First-principles data

amorphous InGaZnO₄, Zn atom (bonded to 5 O; 2.78 Å from the defect) at an O vacancy (charge +2; the missing O was bonded to 1 In and 2 Ga; nearest metals Ga at 1.9 Å, Ga at 2.2 Å, In at 2.3 Å, Zn at 2.8 Å and Zn at 2.9 Å) | LAK on r2SCAN geometries (remark: such values missed their lab check; a learned potential made the glass) | QCC C_Q for Zn-67: -17.3 MHz